First-principles data

monoclinic sodium nickel oxide, double counting: following, bands: pbesol, kelvin: 600
functional: PBEsol+DMFT at 600 K, paramagnetic
E_g (DMFT, paramagnetic): 0.0 eV
largest persistent on-site moment along one axis in the paramagnetic DMFT solution: 1.00 Bohr magnetons
largest equal-time local moment ⟨m_z²⟩^(1/2) from dynamical mean-field theory (DMFT): 1.35 Bohr magnetons

tetragonal BaV4O9 (P4/n), double counting: following, bands: r2scan, kelvin: 600
functional: r²SCAN+DMFT at 600 K, paramagnetic
E_g (DMFT, paramagnetic): 1.66 eV
largest persistent on-site moment along one axis in the paramagnetic DMFT solution: 1.01 Bohr magnetons
largest equal-time local moment ⟨m_z²⟩^(1/2) from dynamical mean-field theory (DMFT): 1.59 Bohr magnetons

tetragonal Zn2VO4 (P4122), double counting: following, bands: pbesol, kelvin: 600
functional: PBEsol+DMFT at 600 K, paramagnetic
E_g (DMFT, paramagnetic): 0.4 eV
largest persistent on-site moment along one axis in the paramagnetic DMFT solution: 0.98 Bohr magnetons
largest equal-time local moment ⟨m_z²⟩^(1/2) from dynamical mean-field theory (DMFT): 1.52 Bohr magnetons